Computed values

crystal	symmetry	system	functional	remark	result
amorphous In-Ga-Zn oxide (In:Ga:Zn = 1:2:1)	-	Ga atom (bonded to 4 O at 1.82 to 1.89 Å) (the 2nd highest in coupling of 3 such), defect-free, quenched sample 6	DFT (r2SCAN)	such values missed their lab check; a learned potential made the glass	C_Q (e²qQ/h) of ⁷¹Ga 13.7 MHz; electric field gradient asymmetry parameter 0.60
baddeleyite-type hafnium(IV) oxide	-	lutetium–zirconium defect pair (Lu_Hf–Zr_Hf), charge 0, spin 1/2, about C1 symmetry, nucleus: Zr with 7 O at 2.01 to 2.27 Å, part of the defect, 3.8 Å from the atom with the most spin	hybrid DFT (HSE06)	-	⁹¹Zr quadrupole coupling constant CQ -24.5 MHz; asymmetry parameter η 0.22; Voronoi atomic spin population ρ -0.001 electrons; integrated d spin density inside the atomic PAW sphere -0.001 electrons
the reaction Ru(C6H6)(tmm)* → Ru(C6H6)* + tmm* on Ru(0001) precovered with 3.1 tmm per nm²	-	1.59 nm² cell, tmm: trimethylenemethane	RPBE//rev-vdW-DF2	only an estimate, as no saddle converged; the reactant is unbound in this method, so this means little	activation energy from the adsorbed reactant 7.44 eV
a-In2O3	-	O atom (bonded to 3 In; 3.07 Å from the defect) at an O vacancy (charge +2; the missing O was bonded to 3 In; nearest metals In at 2.3 Å, In at 2.4 Å, In at 3.3 Å, In at 3.4 Å and In at 4.0 Å)	LAK on r2SCAN geometries	such values missed their lab check; a learned potential made the glass; includes a lasting rearrangement of the glass	C_Q(¹⁷O) 3.76 MHz
clausthalite (lead monoselenide)	-	tantalum interstitial (Ta_i)	hybrid DFT (HSE06)	a lower state may be missing; an unsure finite-size correction; this method missed its lab check on levels	0–0 transition energy for hole capture starting from charge state +4 0.54 eV; reorganization energy for hole capture by the q = +4 defect 0.12 eV; average vibrational quantum for hole capture by a center of charge +4 18 meV; lower bound on the Huang–Rhys factor S for hole capture in charge state +4 6.4; classical nonradiative hole-trapping barrier (defect charge +4 before capture) 0.39 eV; PL band maximum ħω_max for radiative capture of a VBM hole in charge state +4 0.43 eV
titanium	P63/mmc	diffusion of interstitial chlorine, in the (001) plane, along the fastest direction, HCl and H2 at 1 bar each, hypothetical dilute solid solution with no compound phases	r2SCAN+rVV10 + harmonic transition-state theory on rescaled r2SCAN geometries and vibrations	not checked against measurements	log₁₀ of the permeability Φ (atoms m⁻¹ s⁻¹) at 100 °C -1.8; log₁₀ of the permeability Φ (atoms m⁻¹ s⁻¹) at 400 °C 6.5; log₁₀ of the permeability Φ (atoms m⁻¹ s⁻¹) at 800 °C 10.5
4-layer stack of BN in Ab Bc Ab Ba stacking	-	sites labeled bottom to top, uppercase for anions and lowercase for cations	optB86b-vdW	not checked against measurements; this method probably binds layers somewhat too strongly	interlayer binding energy per interface 25.29 meV Å⁻²
β-Si3N4(0001) with 6.0 NH2 and 6.0 NH per nm²	-	C atom (in a molecule with no bond to the surface; bonded to 3 H and C; one of 6 alike) of intact adsorbed Mo(NtBu)2(NMe2)2, coverage 0.67 per nm²	PBEsol ΔSCF on r2SCAN+rVV10 geometries	not checked against measurements	core-level C 1s binding-energy shift (relative to C bonded to 3 H and C in gaseous Mo(NtBu)2(NMe2)2) -0.46 eV